Crystal & Theory & Remark & Common logarithm of the high-pressure limiting rate coefficient in cm³ molecule⁻¹ s⁻¹ at 100 °C & Common logarithm of the high-pressure limiting rate coefficient in cm³ molecule⁻¹ s⁻¹ at 200 °C & Common logarithm of the high-pressure limiting rate coefficient in cm³ molecule⁻¹ s⁻¹ at 300 °C & Common logarithm of the high-pressure limiting rate coefficient in cm³ molecule⁻¹ s⁻¹ at 400 °C \\
\hline
gas-phase oxidative addition Ru(C2H5)Cp(CO) + H2O → RuH(C2H5)Cp(OH)(CO) & transition-state theory with Eckart tunneling on PW6B95-D3(BJ)//ωB97X-D3(BJ) & the same calculation in ωB97M-V missed its lab check on rates; may be far slower at low pressure & -28.7 & -25.5 & -23.3 & -21.8 \\